Computed values

compound; symmetry; case; functional; remark; result
GaBP₂; P3m1, no. 156; (112̄0) surface plane, t_film = 7.1 Å; HSE06@PBE; -; calculated smallest valence-to-conduction band gap at the same k-point 1.934 eV
SnGe₃Si₂N₈; Pm, no. 6; -; PBE; -; electron effective mass 0.29 m_e
niobium oxide NbO; Pm3̄m, no. 221; (110) surface plane, t_film = 9.9 Å; PBEsol; -; E_surf 2.73 J m⁻²
BaCaGe₂O₆; P4/mmm, no. 123; -; PBEsol; -; "a 3.839 angstrom; c 7.644 angstrom; mass density 6.172 g/cm^3; mean nearest-neighbour distance 2.053 angstrom; average distance from Ca to its 12 nearest neighbors 2.651 angstrom"
LaSbO₄; Pbcn, no. 60; -; MACE-MPA-0+D3(BJ) (machine-learned potential); -; lowest optical phonon frequency at Γ (imaginary shown as negative) 41.32 cm-1
V₅B₂Si; I4/mcm, no. 140; -; LDA; -; density of states within about 0.4 eV of the Fermi energy 0.456 states/eV per atom
Si₄Ge₂CSn; P3m1, no. 156; -; PBEsol; -; "mass density 4.125 g/cm^3; mean nearest-neighbour distance 2.285 angstrom; a 3.763 angstrom; c 12.75 angstrom; average distance from Ge to its 4 nearest neighbors 2.422 angstrom; average distance from C to its 4 nearest neighbors 2.214 angstrom"
Sn₂Si₃C₄Ge; R3m, no. 160; -; MACE-MPA-0 (machine-learned potential); -; K0 123 GPa
Pt₂TeSSe₂; -; freestanding sheet; HSE06; doubtful; E_vac − E_CBM 4.08 eV
Ga₃As₂P; I4̄m2, no. 119; (100) surface plane, t_film = 4.0 Å; PET-OMAD-S (machine-learned potential); -; E_surf 0.60 J m⁻²
ordered In₀.₅Ga₀.₅Te; P6₃mc, no. 186; freestanding sheet, 1L; PBE+D4; doubtful; electron effective mass 0.12 m_e
intermetallic Y₂InCu; P4/mmm, no. 123; neutral antisite Cu on the In sublattice, 32-atom supercell; PBEsol; -; density of states within about 0.4 eV of the Fermi energy 0.872 states/eV per atom
tetragonal BaTiO3; P4mm; neutral Ti interstitial, under -1% of biaxial strain in the (001) plane, 40-atom cell; PBE; doubtful; total magnetization of the cell 2.004 μB
intermetallic NbCr₂Ga; Ama2, no. 40; -; PET-OMat-S (machine-learned potential); -; "polycrystalline shear modulus in the Voigt-Reuss-Hill approximation 66.76 GPa; Young's modulus (Voigt–Reuss–Hill average) 174.1 GPa; maximum zone-centre vibrational frequency of the computational cell 284.3 cm-1; mixing energy relative to Cr₃Ga and Nb₃Ga in the Pm3̄n structure 61.90 meV/atom"
CuGaAsCl; Cc, no. 9; (010) surface plane, t_film = 7.9 Å; PET-OMAD-S (machine-learned potential); -; E_surf 0.20 J m⁻²
InGa2P2As; Imm2; Sn substituting for As, 1 in 5; MACE-MPA-0 (machine-learned potential); -; substitutional energy 1.16 eV
copper silver bromide CuAgBr₂; R3m, no. 160; (112̄0) surface plane, t_film = 4.1 Å; PBE+D3(BJ); doubtful: it includes the strain energy of another functional's geometry; E_surf 0.22 J m⁻²
cadmium zinc oxide CdZn₂O₃; P3m1, no. 156; -; PBE; -; "a 3.368 angstrom; c 8.443 angstrom; mass density 5.830 g/cm^3; mean nearest-neighbour distance 2.024 angstrom; average distance from Cd to its 4 nearest neighbors 2.195 angstrom"
WSSe; Imm2; sheet, 1 layer; PBE+D3(BJ); -; electron effective mass 0.43 m_e
intermetallic IrCuAl₄; I422, no. 97; (100) surface plane, t_film = 6.0 Å; r2SCAN; doubtful: it includes the strain energy of another functional's geometry; E_surf 1.66 J m⁻²
Mg₂GeSiO₆; R3, no. 146; Cu-for-Mg substitution (site 2 of 2), 1-in-8 replacement; LDA; -; "a 4.820 angstrom; c 13.50 angstrom; average of the 6 shortest interatomic distances from the doping site 2.089 angstrom; change in cell volume per atom 0.068 %"
NbWMo; P3m1; neutral Nb-on-W antisite, 27-atom cell; PBEsol; -; "mean outward relaxation of the nearest neighbours around the defect 0.016 angstrom; largest displacement magnitude among host-lattice atoms 0.019 angstrom"
In₄GaAs₂Sb₃; R3m, no. 160; -; PBE; -; lowest optical phonon frequency at Γ (imaginary shown as negative) 26.21 cm-1
LiCu3; I4/mmm; (100) surface, 5.5 Å film; PBE; doubtful; density of states within about 0.2 eV of the Fermi energy 0.330 states/eV per atom